Calculated properties

Ca3InP3 (calcium indium phosphide) (Pnma); r²SCAN; rms atomic displacement of calcium per Cartesian direction at 0 K: 0.054 Å; rms atomic displacement of indium per Cartesian direction at 0 K: 0.039 Å; rms atomic displacement of phosphorus per Cartesian direction at 0 K: 0.053 Å
Zr2Pt2GaBi intermetallic (I-42d); r²SCAN; rms atomic displacement of zirconium per Cartesian direction at 0 K: 0.034 Å; rms atomic displacement of platinum per Cartesian direction at 0 K: 0.029 Å; rms atomic displacement of gallium per Cartesian direction at 0 K: 0.041 Å; rms atomic displacement of bismuth per Cartesian direction at 0 K: 0.029 Å
MgNiGe2O6 (C2/c); r2SCAN+U; rms atomic displacement of magnesium per Cartesian direction at 0 K: 0.052 Å; rms atomic displacement of nickel per Cartesian direction at 0 K: 0.039 Å; rms atomic displacement of germanium per Cartesian direction at 0 K: 0.035 Å; rms atomic displacement of oxygen per Cartesian direction at 0 K: 0.056 Å
Sr5Sb3F (I4/mcm); r2SCAN+rVV10; rms atomic displacement of strontium per Cartesian direction at 0 K: 0.047 Å; rms atomic displacement of antimony per Cartesian direction at 0 K: 0.042 Å; rms atomic displacement of fluorine per Cartesian direction at 0 K: 0.064 Å
spodiosite-type Ca2(AsO4)Cl; r²SCAN; rms atomic displacement of calcium per Cartesian direction at 0 K: 0.050 Å; rms atomic displacement of arsenic per Cartesian direction at 0 K: 0.035 Å; rms atomic displacement of oxygen per Cartesian direction at 0 K: 0.060 Å; rms atomic displacement of chlorine per Cartesian direction at 0 K: 0.061 Å
Sr5Mn5O13 (strontium manganese oxide) (P4/m); r2SCAN+U; rms atomic displacement of strontium per Cartesian direction at 0 K: 0.039 Å; rms atomic displacement of manganese per Cartesian direction at 0 K: 0.035 Å; rms atomic displacement of oxygen per Cartesian direction at 0 K: 0.058 Å
CaAl2Si2-type BaMg2As2; r2SCAN+rVV10; rms atomic displacement of barium per Cartesian direction at 0 K: 0.039 Å; rms atomic displacement of magnesium per Cartesian direction at 0 K: 0.058 Å; rms atomic displacement of arsenic per Cartesian direction at 0 K: 0.042 Å
HgZnS2 (mercury zinc sulfide) (P-4m2); r²SCAN; rms atomic displacement of mercury per Cartesian direction at 0 K: 0.045 Å; rms atomic displacement of zinc per Cartesian direction at 0 K: 0.049 Å; rms atomic displacement of sulfur per Cartesian direction at 0 K: 0.051 Å